orthorhombic Y-Ni-Au compound Y₄NiAu₃ in Pmm2, No. 25 was studied in r2SCAN meta-GGA, where its ρλ along the worst axis equals 30.9 ×10⁻¹⁶ Ω m².
Within r2SCAN meta-GGA, tetragonal Rh-Ir-Pd compound Rh₉Ir₂Pd in P4/mmm, No. 123 is found to have a ρλ along the worst axis of 6.76 ×10⁻¹⁶ Ω m².